Calculated properties

## Hg$_3$Hf$_6$N$_4$ [R-3m]
r²SCAN results
modulus of rigidity: 74 GPa
tensile modulus: 195 GPa

## Mg$_2$Ti$_3$Pd$_{17}$Au$_6$ [P-1]
r²SCAN results
modulus of rigidity: 55 GPa
tensile modulus: 149 GPa

## ZrTiZn4 [F-43m]
r²SCAN results
modulus of rigidity: 73 GPa
tensile modulus: 181 GPa

## TiMnCoNiSb$_2$ [R3m]
r²SCAN results
modulus of rigidity: 66 GPa
tensile modulus: 170 GPa

## Ca$_{14}$Ti$_{13}$H$_2$O$_{39}$ [Pm]
r²SCAN results
modulus of rigidity: 77 GPa
tensile modulus: 195 GPa

## Lu$_4$Zr$_3$O$_{10}$SCl$_2$ [Pm]
r2SCAN+rVV10 results
modulus of rigidity: 38 GPa
tensile modulus: 98 GPa

## NiZnSi [F-43m]
r²SCAN results
modulus of rigidity: 40 GPa
tensile modulus: 111 GPa

## Zr20PbBiSb12N2 [P31m]
r²SCAN results
modulus of rigidity: 41 GPa
tensile modulus: 110 GPa